DFT (PBE) gives NiCo2Fe (P-6m2, no. 187) a near-Fermi-level density of states (DOS, window half-width ≈ 0.2 eV) of 1.048 states/eV per atom, a mean Fermi velocity ⟨vF⟩ of 2.599 10⁵ m/s, a spin polarisation near the Fermi level of -62.15 % and a largest single-site spin moment (m_max) of 2.350 μ_B.
DFT-LDA predicts that tungsten has a near-Fermi-level density of states (DOS, window half-width ≈ 0.2 eV) of 0.470 states/eV per atom, a mean Fermi velocity ⟨vF⟩ of 8.513 10⁵ m/s, an isotropic shear modulus μ (Hill approximation) of 165.1 GPa, a VRH-averaged elastic modulus E of 427.7 GPa, a C11 of 586.7 GPa and a C12 of 229.3 GPa. In experiments on W (Im-3m), the shear modulus is 161 GPa (polycrystal, 293 K), the Young's modulus is 411 GPa (isotropic), the C11 is 501 GPa (bcc) and the C12 is 204 GPa (single crystal, 300 K).
optB88-vdW predicts that IrGe (Pnma) (-1% biaxial strain in the (001) plane) has a near-Fermi-level density of states (DOS, window half-width ≈ 0.2 eV) of 0.570 states/eV per atom, an elastic strain energy of 2.922 meV atom⁻¹ and an average in-plane stress (tensile positive) of -2.573 GPa.
DFT (PBEsol) predicts that TaTiRe2 (P2/m) (-1% biaxial strain in the (001) plane) has a near-Fermi-level density of states (DOS, window half-width ≈ 0.2 eV) of 0.503 states/eV per atom, an elastic strain energy of 4.205 meV atom⁻¹ and an average in-plane stress (tensile positive) of -4.428 GPa.